Calculated properties

compound & space group & system & functional & remark & result \\
\hline
HfSi2 & Cmcm, orthorhombic & unsupported 0.73-nm-thick nanosheet with (001) faces, made, 4-atomic-layer-thick film & r²SCAN & not checked against measurements & E − E_bulk per atom at 0 K 0.439 eV per atom; excess energy per unit nominal surface area at 0 K 1.58 J/m2 \\
reaction Sc(N(CH3)2)3* → Sc(CH3NCH2)(N(CH3)2)2* + H* on Al/Sc-terminated Al3Sc(111) precovered with 10.3 Sc per nm² & - & lateral cell area: 2.03 nm² & harmonic transition-state theory on r²SCAN+rVV10//rev-vdW-DF2 & the same calculation in rev-vdW-DF2 missed its lab check on clean surfaces' barriers; may include the slab's own magnetism; the program warned about an electronic state; may be too fast, as any rise to the separated fragments isn't counted & log10 of the forward rate constant in s⁻¹ at 200 °C 8.4; log10 of the forward rate constant in s⁻¹ at 300 °C 9.1; log10 of the forward rate constant in s⁻¹ at 400 °C 9.7; log10 of the reaction probability per incident gas molecule at 300 °C 0.0 \\
wurtzite OZn & - & complex formed by Ag replacing Zn and Na replacing Zn, most stable geometry for each charge state & DD-r²SCAN & not checked against measurements & trace of the relaxation volume tensor for q = -1, E_F at the VBM 10.6 Å³; relaxation volume of the defect with charge -1, electron chemical potential at the CBM 8.1 Å³; strain derivative of the defect formation energy, dE_f/dε, for biaxial tension in the (001) plane, q = -1, E_F at the VBM -105 meV/%; strain sensitivity of the defect formation energy under [100] uniaxial tensile stress, signed minimum over orientations (q = -1, Fermi level at VBM) -32 meV/%; strain coefficient of the formation energy (tension positive) for uniaxial loading along [100] with free lateral relaxation, most positive over orientations, charge -1, Fermi level at E_V -27 meV/% \\
α-cristobalite SiO2(101) with 4.9 single silanols per nm² & - & reaction O-W(NtBu)2(NMe2)* + NH2 → O-W(NtBu)2(NMeCH2)* + NH3 (hydrogen abstraction by a radical; following O-H* + W(NtBu)2(NMe2)2 → O-W(NtBu)2(NMe2)* + HNMe2; the grafted W is bonded to one O of the surface), 1.63 nm² cell & HSE06-D3(BJ)//r²SCAN+rVV10 & - & lowest unoccupied energy level of the product slab with respect to vacuum, without any gaseous by-product -2.33 eV \\
RuAl(110), terrace coverage 1.0 Cl/nm² & - & etch step *Ru + *Cl → RuCl(g) (the Ru is an adatom, and takes Cl from the terrace), A = 1.00 nm² per surface cell & transition-state theory on rev-vdW-DF2//r²SCAN+rVV10 & not checked against measurements; its electronic state is in doubt; r2SCAN+rVV10's magnetism here may be an artefact; the products lie above the transition state & log10 of the rate constant for crossing the barrier (in s⁻¹) at 25 °C 8.0; log10 of the rate constant for crossing the barrier (in s⁻¹) at 250 °C 10.1; log10 of the rate constant for crossing the barrier (in s⁻¹) at 600 °C 11.3 \\
monoclinic O2Zr & - & As replacing O, O site in a shell of 3 Zr, mean radius 2.09 Å, charge states +5 and +4 with net moments of 0 μB and 1 μB respectively, the +4 state being metastable & r²SCAN & it has rearranged away from the named sites; one charge is never the lowest (negative U); the host also self-traps holes; such barriers missed their lab check, and real ones can be far lower & E_b,p (classical, CC diagram, q = +4 before capture) 0.00 eV \\
m-HfO2 & - & complex formed by In replacing Hf and Nb replacing Hf, μ_tot(q = -1) = 1 μB, μ_tot(q = -2) = 2 μB, q = -1 in a metastable atomic configuration & HSE06 & the pair isn't bound at some charges & (2-/-) CTL above the VBM 4.77 eV; (2-/-) CTL below the CBM 0.95 eV \\
hydroxylated (010) surface of β-Ga2O3 with OH densities of 5.8 nm⁻² (terminal) and 5.8 nm⁻² (bridging) & - & Ga atom (in C2H6GaO; bonded to O and C, and to 2 O of the surface) of the adsorbed product of the step O-GaMe2* + N2O → O-GaMe(OMe)* + N2 (earlier: GaMe3 binds at O-H and loses Me as CH4), 0.73 nm⁻² coverage & PBEsol ΔSCF on r²SCAN+rVV10 geometries & not checked against measurements; the product may have lower forms & Ga 2p3/2 core-level shift (CLS) from gallium coordinated to 3 C in an isolated GaMe3 molecule -0.25 eV \\
sapphire (Al2O3) & - & complex formed by La replacing Al and Mg replacing Al, charge 0, spin 1/2, about C1 symmetry, nucleus: O with 4 Al at 1.86 to 1.99 Å, 2.74 Å from the atom with the most spin & r²SCAN on HSE06 geometries & - & electric quadrupole interaction constant eQV_zz/h of O-17 2.18 MHz; atomic spin population (Voronoi partitioning) 0.025 electrons \\
RuTi & Pm-3m, cubic & Ta replacing Ti & optB86b-vdW on r²SCAN geometries & not checked against measurements & solution energy of Ta relative to bulk Ta and bulk Ti 0.66 eV \\
SiC(CH3)(NCH3)2* → Me-amd* + Si* on the Ni(111) surface & - & Me-amd: N,N'-dimethylacetamidinate & r²SCAN+rVV10//rev-vdW-DF2 & not checked against measurements & reaction energy with each species adsorbed separately -1.74 eV \\
C substituting for Si at the coincidence interface of tetragonal MoSi2(110) with N-terminated WC-type TaN(0001) & - & substituting for Si on the interface plane, one solute atom per 0.71 nm², matched at 4:9 surface cells, rotated by 0.1°, TaN strained by 2.8% and 2.5% & r²SCAN & not checked against measurements; an idealized interface, with no sites tried inside the TaN & segregation energy relative to a substitutional site in bulk MoSi2 (negative = favorable segregation) -1.85 eV \\
wurtzite AlN & P63mc & Hf on Al's site next to Li on Al's site, charge 0, spin 1/2, about C1 symmetry, nucleus: Al with 4 N at 1.87 to 1.89 Å, 1.89 Å from the atom with the most spin, the lower in isotropic coupling's size of 2 such & HSE06 & the sign means little, as η is near 1 & ²⁷Al quadrupolar coupling constant 3.24 MHz; η_EFG 0.96 \\
near-interfacial O_i defect in an a-Hf0.5Zr0.5O2/a-SiO2 stack & - & on the a-Hf0.5Zr0.5O2 side, 1.2 Å from interface 1, bonds to Zr: 3 at charge +1, 3 at charge -2 & r²SCAN & one site in one model; a metastable level in HSE06; the glass itself may hold the carrier; includes a wider rearrangement of the stack; the defect moves or rebonds away from this site; the same calculation in HSE06 missed its lab check & ε(-1/-2) − E_VBM, a-Hf0.5Zr0.5O2 0.67 eV \\
H at an interstitial site in amorphous In-Hf-Zn oxide (In:Hf:Zn = 3:1:2 at. ratio) & - & realization no. 5 of the 145-atom cell, electron chemical potential at the CBM, atomic reference ½H2 & HSE06 & a learned potential made the glass; not checked against measurements; includes a lasting rearrangement of the glass & energy of formation at the most favourable site as a hydroxyl group with two neighbouring trapped electrons (charge -1) -0.34 eV \\
clean InAs(110) surface & - & reaction Sb (adatom) + As (top layer) → Sb (top layer) + As (adatom) (incorporation of an adatom), lateral cell area of 1.57 nm² & r²SCAN+rVV10 & not checked against measurements & E_inc (negative = favorable) 0.32 eV \\